First-principles data

Sr2HfO4 (#55)
functional: HSE06@PBE
calculated max. energy gap near EF: 5.095 eV
calculated ε(lowest unoccupied) − ε(highest occupied): 5.095 eV

(100) ScAu2 surface (#139), thickness t = 5.3 Å
functional: r²SCAN
density of states within about 0.2 eV of the Fermi energy: 0.688 states/eV per atom

ordered Hf0.5Zr0.5H2 (#74)
functional: r²SCAN
E_form: -0.6 eV/atom

InBiF4 (#4)
functional: PBE
direction-averaged hole mass mh (harmonic mean): 1.957 m₀

NbS2 (P63/mmc)
functional: r²SCAN
remark: doubtful
density of states within about 0.4 eV of the Fermi energy: 0.657 states/eV per atom

ordered Ge0.2Si0.8 (#166), Ga_Si (site 1 of 4), doped with 4.17% gallium
functional: PBEsol
unit-cell parameter a: 3.885 angstrom
unit cell dimension c: 47.62 angstrom
avg. dopant–NN distance (4 neighbors): 2.416 angstrom
ΔV/V (per-atom volumes): 0.529 %

(001) Mn2Fe3 surface (#69), thickness t = 9.9 Å
functional: PBEsol
net spin moment: 1.7 μB/atom

PbCl2-type thorium disulphide
functional: r2SCAN+D3(BJ)
calculated max. energy gap near EF: 1.413 eV
calculated ε(lowest unoccupied) − ε(highest occupied): 1.413 eV

CoPtSi2 (P21)
functional: PBEsol
E_form: -0.5 eV/atom

SiH (#164), ultrathin sheet, layer number N = 1
functional: PBE0@PBE
remark: doubtful: differences from other cells or methods may come from unequal k-meshes, smearings or other settings
calculated minimum vertical band gap: 3.905 eV

HfTaCr4N6 (#156)
functional: AM05
remark: not the ground state
density of states within about 0.4 eV of the Fermi energy: 0.635 states/eV per atom
spin polarization near the Fermi level: 30.78 %
maximum site-projected spin moment: 1.867 Bohr magnetons

YAl5N6 (C2/m)
functional: BLYP
remark: doubtful
CBM effective mass: 0.42 m₀

(11-20) Ga2NAs surface (#160), thickness t = 5.4 Å
functional: PBE
E_surf: 0.4 J m⁻²

Sn2ZnO3 (P21/m)
functional: SevenNet-l3i5 (machine-learned potential)
remark: doubtful: it includes the strain energy of another functional's geometry
E_form: -1.2 eV/atom

WSeTe (#186), ultrathin sheet, layer number N = 1
functional: rev-vdW-DF2
direction-averaged hole mass mh (harmonic mean): 0.551 m₀

SrCdSnH2 (#156)
functional: PET-OMat-S (machine-learned potential)
elastic stiffness coefficient c11: 70.55 GPa
elastic stiffness coefficient c12: 39.72 GPa
elastic stiffness coefficient c13: 17.31 GPa
elastic stiffness coefficient c33: -3.84 GPa
elastic stiffness coefficient c44: -5.46 GPa

AlB4As5 (R3m), (11-20) surface, 3.5 Å film
functional: PET-OMat-S (machine-learned potential)
E_surf: 0.7 J m⁻²

Ni3Zn2O8 (#186), P_O (next to 3 Ni), 1 of 16 replaced
functional: r²SCAN
remark: doubtful: the moment doesn't fit the electron count, so bands are partly filled on this k-mesh
total spin moment per cell: 6.463 Bohr magnetons
maximum site-projected spin moment: 0.863 Bohr magnetons

(10-10) Pd6GeSi2 surface (#189), thickness t = 22.7 Å
functional: optB88-vdW
density of states within about 0.2 eV of the Fermi energy: 0.216 states/eV per atom

Fe3CoNi3 (#44)
functional: MEAM (force field)
bulk modulus K: 184 GPa

(010) ordered Ge0.5Si0.5O2 surface (#14), thickness t = 4.4 Å
functional: HSE06@PBE
electron affinity: 5.2 eV

ordered InSb0.25As0.25P0.5 (#111)
functional: PBE+D3(BJ)
remark: doubtful
G_Hill: 20.71 GPa
Young's modulus E in the Hill approximation: 55.16 GPa
Poisson's ratio (Hill): 0.332
HV (empirical estimate): 3.128 GPa
longitudinal sound speed in the polycrystalline material: 3.986 km/s
isotropic aggregate VS: 2.001 km/s

ZnO, (10-10) film, about 11 Å thick, with Mg for the outermost Zn
functional: HSE06@PBE
calculated minimum vertical band gap: 2.823 eV

Ni6GeSi5 (Pm)
functional: LDA
density of states within about 0.4 eV of the Fermi energy: 0.299 states/eV per atom

LiC (Immm), Ga substituting for C, 1 in 16
functional: MACE-MPA-0+D3(BJ) (machine-learned potential)
ΔE_sub: 3.0 eV

Ti2HfCN2 (#156), vanadium at the titanium position (next to 3 C and 3 N), doped with 12.5% vanadium
functional: r²SCAN
density of states within about 0.4 eV of the Fermi energy: 0.366 states/eV per atom

ZrTe2 (P-3m1), sheet, 1 layer
functional: PET-MAD-S 1.6 (machine-learned potential)
remark: doubtful: it includes the strain energy of another functional's geometry
E_form: -1.0 eV/atom

TaWSe2Te2 (#156)
functional: SCAN
remark: doubtful: the average over energy may be far from the value at the Fermi level itself, and can even change the other way
density of states within about 0.4 eV of the Fermi energy: 0.410 states/eV per atom

LiFeO2 (I41/amd), (001) surface, 8.1 Å film
functional: PBEsol
workfunction: 4.3 eV

(10-11) hcp elemental rhodium surface (#194), thickness t = 10.4 Å
functional: optB88-vdW
calculated Eg: 0.0 eV
observed: bulk Rh (phase not stated): band gap 0 eV (a metal, no gap)

ordered Sb2Se1.25S1.75 (#6)
functional: PBE+D3(BJ)
unit-cell parameter a: 11.04 angstrom
b-axis length: 3.897 angstrom
unit cell dimension c: 11.48 angstrom
calculated density: 5.357 g/cc
avg. NN distance rNN: 2.587 angstrom
∠(a, c) of the conventional cell: 90.45 deg

ordered Mg0.4Zn0.2Cd0.4O (#8)
functional: PBEsol
excess enthalpy over a mechanical mixture of Cm Mg2Zn3O5 and Cm Mg2Cd3O5: 3.350 meV atom⁻¹